First-principles data

- F-covered Si(111) at 3.9 F atoms/nm², starting from the clean (2×2) reconstruction with adatoms and rest atoms, reaction 1/2 F2(g) → F(surface), 1.53 nm^2 surface supercell: r2SCAN+rVV10 (remark: this method missed its lab check on metals) average reaction energy from zero to this coverage -4.85 eV, mean energy of reaction for raising the coverage from 2.6 per nm² to this value -4.66 eV
- rearranged form of bare monoclinic ZrO2(001), after replacing 11.2 O per nm² by 2 F each, reaction O(surface) + F2(g) → 2 F(surface) + 1/2 O2(g), 1.07 nm² cell: HSE06//r2SCAN+rVV10 (remark: not checked against measurements; a rebuilt layer, which a real surface needn't reach) average reaction energy from zero to this coverage -4.88 eV
- initially bare Ge(100), with buckled dimers (p(2×2)), after adsorbing 6.3 I per nm², reaction HI(g) → I(surface) + 1/2 H2(g), 1.28 nm² cell: RPBE//r2SCAN+rVV10 (remark: r2SCAN+rVV10 missed its lab check on metals) average reaction energy from zero to this coverage -0.92 eV
- hydroxylated rutile SnO₂ (110) surface (4.7 terminal OH/nm², 4.7 bridging OH/nm²) after Br substitution of 2.3 OH/nm², reaction OH(surface) + HBr(g) → Br(surface) + H2O(g), 1.29 nm^2 surface supercell: r2SCAN+rVV10 (remark: not checked against measurements; sensitive to the slab's thickness) average reaction energy from zero to this coverage -0.45 eV, mean energy of reaction for raising the coverage from 0.8 per nm² to this value -0.42 eV
- initially clean Al(100) after adsorption of 6.3 S atoms per nm², reaction S(g) → S(surface), 1.27 nm^2 surface supercell: rev-vdW-DF2//r2SCAN+rVV10 (remark: r2SCAN+rVV10 missed its lab check; a rebuilt layer, which a real surface needn't reach) average reaction energy from zero to this coverage -5.09 eV
- initially bare GaAs(110), after adsorbing 8.9 F per nm², reaction F(g) → F(surface), 1.35 nm² cell: RPBE//r2SCAN+rVV10 (remark: r2SCAN+rVV10 missed its lab check on metals; a rebuilt layer, which a real surface needn't reach) average reaction energy from zero to this coverage -4.04 eV
- initially clean (100) surface of cubic TaN after 10.4 N per nm² were each replaced by 2 O, reaction N(surface) + 2 H2O(g) → 2 O(surface) + NH3(g) + 1/2 H2(g), 0.77 nm^2 surface supercell: r2SCAN+rVV10 (remark: not checked against measurements; a rebuilt layer, which a real surface needn't reach; r2SCAN+rVV10's magnetism here may be an artefact; the slab may be too thin; the starting surface has a lower form) average reaction energy from zero to this coverage -2.75 eV, mean energy of reaction for raising the coverage from 7.8 per nm² to this value -2.25 eV
- rearranged form of fluorinated wurtzite ZnO(10-10), with F, after adsorbing 4.5 HF per nm², reaction HF(g) → HF(surface, split or whole), 1.34 nm² cell: r2SCAN+rVV10 (remark: not checked against measurements; a rebuilt layer, which a real surface needn't reach) average reaction energy from zero to this coverage -1.19 eV, mean energy of reaction for raising the coverage from 3.0 per nm² to this value -1.48 eV
- initially bare ZrN(100), after replacing 4.8 N per nm² by 3 Cl each, reaction N(surface) + 3 HCl(g) → 3 Cl(surface) + NH3(g), 0.84 nm^2 surface supercell: RPBE//r2SCAN+rVV10 (remark: not checked against measurements; a rebuilt layer, which a real surface needn't reach) average reaction energy from zero to this coverage -2.00 eV, mean energy of reaction for raising the coverage from 2.4 per nm² to this value -1.01 eV
- initially clean NiSi(010) (Pnma setting, b the shortest axis) after adsorption of 3.5 N/nm², reaction N(g) → N(surface), 1.13 nm^2 surface supercell: r2SCAN+rVV10 (remark: not checked against measurements; a rebuilt layer, which a real surface needn't reach; the starting surface has a lower form) average reaction energy from zero to this coverage -6.03 eV
- (11-20) face of 4H-SiC, initially bare, after uptake of 14.9 O per square nanometre, reaction 1/2 O2(g) → O(surface), 1.07 nm^2 surface supercell: RPBE//r2SCAN+rVV10 (remark: r2SCAN+rVV10 missed its lab check on metals; a lower structure may exist; a rebuilt layer, which a real surface needn't reach) average reaction energy from zero to this coverage -3.39 eV, mean energy of reaction for raising the coverage from 7.5 per nm² to this value -2.92 eV
- initially clean Rh(100) after adsorption of 3.5 S atoms per nm², reaction H2S(g) → S(surface) + H2(g), 1.15 nm^2 surface supercell: RPBE//r2SCAN+rVV10 (remark: r2SCAN+rVV10 missed its lab check) average reaction energy from zero to this coverage -2.33 eV